Computed values

r2SCAN meta-GGA predicts that the (111) surface plane of cubic Al2Y6C in Fm-3m (16.6-Å-thick slab) has a surface energy per unit area of 1.07 J m⁻².
r2SCAN meta-GGA gives Bi replacing Cu in cubic Cu2O in Pn-3m (substitution level 1/16) (remark: doubtful: the moment doesn't fit the electron count, so bands are partly filled on this k-mesh) a total spin moment per cell of 1.852 Bohr magnetons and a maximum site-projected spin moment of 0.220 Bohr magnetons.